crystal  symmetry  system  theory  result
ScAgCuIn  F-43m  (110) surface, 9.2 Å film  HSE12  electronic DOS in a window of about ±0.2 eV centered on the Fermi energy 0.314 states/eV per atom
CoScC2  P4/nmm  (100) facet, film thickness 5.0 Å  r²SCAN  electronic DOS in a window of about ±0.2 eV centered on the Fermi energy 0.551 states/eV per atom
Bi4SnSc5  I4/m  (100) facet, film thickness 9.4 Å  HSE06  electronic DOS in a window of about ±0.2 eV centered on the Fermi energy 0.367 states/eV per atom
Ga2Co2Ge  P-3m1  (10-10) facet, film thickness 3.4 Å  WC  electronic DOS in a window of about ±0.2 eV centered on the Fermi energy 0.855 states/eV per atom
AgMgSr  -  (100) slab, thickness ≈ 8 Å, indices referred to the ordered cell, Au substituted for the outermost Ag  r²SCAN  electronic DOS in a window of about ±0.2 eV centered on the Fermi energy 0.485 states/eV per atom
Bi3Se3O  P63/m  (0001) surface, 9.0 Å film  HSE06  electronic DOS in a window of about ±0.2 eV centered on the Fermi energy 0.247 states/eV per atom
Ag4LaBa3  P4/mmm  (110) facet, film thickness 5.6 Å  r²SCAN  electronic DOS in a window of about ±0.2 eV centered on the Fermi energy 0.840 states/eV per atom
MgAg2Zn  Fm-3m  (110) surface, 6.8 Å film  PBEsol  electronic DOS in a window of about ±0.2 eV centered on the Fermi energy 0.403 states/eV per atom
Sn3Co2Y3  C2/m  (010) facet, film thickness 6.5 Å  HSE12s  electronic DOS in a window of about ±0.2 eV centered on the Fermi energy 0.467 states/eV per atom
CuRh  I4_1/amd  -  LDA  electronic DOS in a window of about ±0.2 eV centered on the Fermi energy 1.379 states/eV per atom; mean Fermi velocity ⟨v_F⟩ 2.209 10⁵ m/s
CoFe7  I4/mmm  (100) facet, film thickness 5.9 Å  PBEsol  electronic DOS in a window of about ±0.2 eV centered on the Fermi energy 0.934 states/eV per atom; spin polarization near E_F -39.98 %; maximum local spin moment 2.689 Bohr magnetons
BiCa  P6_3/mmc  -  r²SCAN  electronic DOS in a window of about ±0.2 eV centered on the Fermi energy 0.335 states/eV per atom; mean Fermi velocity ⟨v_F⟩ 7.830 10⁵ m/s